Computed values

r2SCAN gives tetragonal BeZnHg2Te4 (I-42m, No. 121) a magnetic moment of 0.00 μB/atom.
r2SCAN gives AlHSiO4 (P2/m) a magnetic moment of 0.00 μB/atom.
r2SCAN predicts that monoclinic TiGe2O6 (Cc, No. 9) has a magnetic moment of 0.00 μB/atom.
r2SCAN+rVV10 gives Mg7W3Mo3(OH)2N12 (P3m1) a magnetic moment of 0.00 μB/atom.
r2SCAN gives monoclinic SrK2Si2O6 (C2/m, No. 12) a magnetic moment of 0.00 μB/atom.
HSE06 gives wolframite-type ScNbO4 (P2/c) a magnetic moment of 0.00 μB/atom.
r2SCAN gives Hf2TaW2C5 (P3m1) a magnetic moment of 0.00 μB/atom.
r2SCAN predicts that BaLaY4O8 (Pmn21) has a magnetic moment of 0.00 μB/atom.
r2SCAN predicts that rhombohedral Re3WZr2 (R-3m, No. 166) has a magnetic moment of 0.00 μB/atom.
r2SCAN predicts that monoclinic Bi2Ca2O7 (C2/c, No. 15) has a magnetic moment of 0.00 μB/atom.
r2SCAN gives MgAl6SiAs8 (P-42m) a magnetic moment of 0.00 μB/atom.
r2SCAN+rVV10 predicts that tetragonal Zn3SiP2Br4 (P-4m2, No. 115) has a magnetic moment of 0.00 μB/atom.
r2SCAN gives rhombohedral HfMgAs2 (R-3m, No. 166) a magnetic moment of 0.00 μB/atom.
r2SCAN gives triclinic Ti3CoO7 (P-1, No. 2) a magnetic moment of 0.00 μB/atom.
r2SCAN predicts that Ruddlesden–Popper Sr3Ti2O7 (I4/mmm) has a magnetic moment of 0.00 μB/atom.
r2SCAN+rVV10 predicts that monoclinic TlNb8Hf4Si12Sb8Te4 (Cm, No. 8) has a magnetic moment of 0.00 μB/atom.
r2SCAN gives orthorhombic BeTi35Hf12 (Amm2, No. 38) a magnetic moment of 0.00 μB/atom.
r2SCAN predicts that tetragonal Cu7Pt12Pd12Ir (P4/mmm, No. 123) has a magnetic moment of 0.00 μB/atom.
r2SCAN+rVV10 gives tetradymite-type Sb2Te2Se a magnetic moment of 0.00 μB/atom.
r2SCAN gives monoclinic TaIrCa2O6 (P2_1/c, No. 14) a magnetic moment of 0.00 μB/atom.
HSEsol predicts that monoclinic In16PbSe7S16 (C2, No. 5) has a magnetic moment of 0.00 μB/atom.
r2SCAN+rVV10 gives tetragonal InRh2H2 (I4/mmm, No. 139) a magnetic moment of 0.00 μB/atom.
r2SCAN predicts that orthorhombic Mo2Ca3O7 (Cmc2_1, No. 36) has a magnetic moment of 0.00 μB/atom.
r2SCAN predicts that orthorhombic GaNi4Y (Cmmm, No. 65) has a magnetic moment of 0.00 μB/atom.